Simulation summary

Crystal, Symmetry, Case, Functional, Remark, Result
La6WO12, R-3, "W on La's site, in the growth that favours it most", r²SCAN with HSE06 band edges, -, defect formation energy of the +3 charge state for EF at the valence band edge -7.89 eV; defect formation energy of the +2 charge state for EF at the valence band edge -4.64 eV; defect formation energy of the +1 charge state for EF at the valence band edge -1.03 eV; defect formation energy of the 0 charge state for EF at the valence band edge 2.78 eV; defect formation energy of the -2 charge state for EF at the valence band edge 12.08 eV; defect formation energy of the -3 charge state for EF at the valence band edge 16.38 eV
Ti3Mn3GeSi2, "P-62m, No. 189", -, r2SCAN, -, asymptotic Curie temperature 502 K
Ca5Te4Se, Immm, -, HSE06 + SOC, -, intrinsic thermopower at 900 K with a scattering rate proportional to the density of states 65 μV/K
PbSnTe2, "R3m, No. 160", p-type transport, r²SCAN + SOC, "The undoped crystal's own electrons and holes change the coefficient by 10 μV/K or more up to 10¹⁹ per cm³ at 300 K, up to 10²⁰ at 600 K and up to 10²⁰ at 900 K, and the second set's often at heavier doping and lower temperature too. Those values, of which some even have their sign reversed, hang on the gap, and on giving electrons and holes the same relaxation time. r2SCAN usually makes a gap too narrow. HSE06 gives these bands a gap of 0.16 eV", thermopower S with 1e+19 carriers/cm³ at 600 K 6 μV/K
ScCoGe, "P4/nmm, No. 129", -, r²SCAN + SOC, -, magnetocrystalline anisotropy K 0.11 MJ/m³; MCA energy 0.034 meV per magnetic atom
ScP2S6, "R3, No. 146", -, r²SCAN+rVV10, -, Sc RMS displacement per axis at 298 K 0.118 angstrom; P RMS displacement per axis at 298 K 0.109 angstrom; S RMS displacement per axis at 298 K 0.129 angstrom
BaGaSnH, "P3m1, No. 156", Ga_Sn defect, HSE06, -, transition level ε(0/1-) measured from the VBM 0.25 eV; transition level ε(0/1-) measured down from the CBM 0.57 eV
InAlSb2, R3m, "Mn on In's site, in the growth that favours it most", r²SCAN+rVV10 with HSE06 band edges, further charges may be stable, ΔHf (EF = E_VBM + Eg/2) 0.52 eV
Ruddlesden–Popper Sr3Ti2O7, "I4/mmm, No. 139", r2SCAN-optimized structure, G₀W₀@PBE, -, "theoretical smallest direct band-gap energy Eg,dir 3.99 eV"
Zn0.2Sn0.2O0.6 glass, -, "Mn_Sn defect, avg. over sites", HSE06, this method failed its lab check; a learned potential made the glass, transition level ε(0/1-) measured from the VBM 1.43 eV; transition level ε(0/1-) measured down from the CBM 1.07 eV
TaPd6Au, P4/mmm, -, r2SCAN, -, absolute value of eQV_zz/h at the gold nucleus 55.4 MHz; highest ν_NQR(Au) 27.7 MHz
Ti3W2O12, "Pbcn, No. 60", -, r2SCAN, -, polaron-renormalized electron effective mass 2.5 mₑ
Sb2S3, "P21/m, No. 11", -, r²SCAN+rVV10 shifted to the HSE06 gap, -, α_direct at λ = 589 nm 20 per μm
Ru5AuGa6, Immm, -, r2SCAN, -, principal component of the electric field gradient at the gold site -9.47 ×10²¹ V/m²; asymmetry parameter η of the Au EFG tensor 0.81; absolute value of eQV_zz/h at the gold nucleus 125 MHz; highest ν_NQR(Au) 69.1 MHz
Cs2IrCl6, "Fm-3m, No. 225", -, r²SCAN+rVV10, -, magnitude of ms(Ir) with SOC 0.14 μB; total spin magnetization with SOC 0.25 μB per formula unit
LaCo2Al, "P63/mmc, No. 194", -, r²SCAN + SOC, -, magnetocrystalline anisotropy K -1.30 MJ/m³; MCA energy -0.32 meV per magnetic atom
As10Se62Te28 glass, -, -, r²SCAN+rVV10, -, formation energy 0.061 eV per atom
ZrTi2Te4, C2/m, -, r2SCAN, -, Curie point temperature 160 K
Y2VIr4Si3, "P-4m2, No. 115", -, r²SCAN + SOC, -, local orbital moment on Y for spin quantisation along the c axis -0.026 μB; local orbital moment on V for spin quantisation along the c axis -0.041 μB; m_orb(Y) for M ∥ [110] -0.006 μB; m_orb(V) for M ∥ [110] -0.075 μB
FeScO3, "Pnma, No. 62", -, r²SCAN + SOC, -, local orbital moment on Fe for spin quantisation along the c axis 0.016 μB; m_orb(Fe) for M ∥ a 0.016 μB
Ba2LaPt, "P4/nmm, No. 129", -, r2SCAN, -, principal component of the electric field gradient at the platinum site 4.41 ×10²¹ V/m²; asymmetry parameter η of the Pt EFG tensor 0.00
FeRh2Ir5, "I4/mmm, No. 139", -, r2SCAN, -, principal component of the electric field gradient at the iron site -0.57 ×10²¹ V/m²
YCo3H2, R-3m, -, r2SCAN, -, C44 20.9 GPa; C14 10.5 GPa
GeSi3O8, "P3221, No. 154", "Al_Ge defect, under the most favorable growth conditions for the defect", r²SCAN with HSE06 band edges, further charges may be stable, defect formation energy of the 0 charge state for EF at the valence band edge 1.58 eV; defect formation energy of the -1 charge state for EF at the valence band edge 4.04 eV
BaRu(BO3)2, "R-3c, No. 167", -, r²SCAN shifted to the HSE06 gap, -, α_direct at λ = 589 nm 26 per μm
Sr8PtGa2, "C2/m, No. 12", -, r²SCAN+rVV10, -, principal component of the electric field gradient at the platinum site -7.06 ×10²¹ V/m²; asymmetry parameter η of the Pt EFG tensor 0.34; principal component of the electric field gradient at the gallium site 3.12 ×10²¹ V/m²; asymmetry parameter η of the Ga EFG tensor 0.25; absolute value of eQV_zz/h at the gallium nucleus 12.9 MHz; highest ν_NQR(Ga) 6.51 MHz
Ba5Zn2In, "I4/mcm, No. 140", -, r2SCAN, -, principal component of the electric field gradient at the zinc site 1.70 ×10²¹ V/m²; asymmetry parameter η of the Zn EFG tensor 0.32; absolute value of eQV_zz/h at the zinc nucleus 5.02 MHz; highest ν_NQR(Zn) 1.48 MHz; principal component of the electric field gradient at the indium site -2.95 ×10²¹ V/m²; asymmetry parameter η of the In EFG tensor 0.19
SrAu4Ga4, "P42/nmc, No. 137", -, r2SCAN, -, absolute value of eQV_zz/h at the gold nucleus 154 MHz; highest ν_NQR(Au) 78.2 MHz
AcAuZn, "P63/mmc, No. 194", -, r2SCAN, -, principal component of the electric field gradient at the gold site 36.4 ×10²¹ V/m²; asymmetry parameter η of the Au EFG tensor 0.00; absolute value of eQV_zz/h at the gold nucleus 482 MHz; highest ν_NQR(Au) 241 MHz
Ti2Pt9Au, "P4/mmm, No. 123", -, r2SCAN, -, principal component of the electric field gradient at the gold site 6.10 ×10²¹ V/m²; asymmetry parameter η of the Au EFG tensor 0.00
V4Cr3Fe2, "P-3m1, No. 164", -, r²SCAN + SOC, -, magnetocrystalline anisotropy K 0.20 MJ/m³; MCA energy 0.016 meV per magnetic atom
AuSnTe3, "P-1, No. 2", -, r²SCAN+rVV10, -, principal component of the electric field gradient at the gold site 22.8 ×10²¹ V/m²; asymmetry parameter η of the Au EFG tensor 0.48; absolute value of eQV_zz/h at the gold nucleus 302 MHz; highest ν_NQR(Au) 157 MHz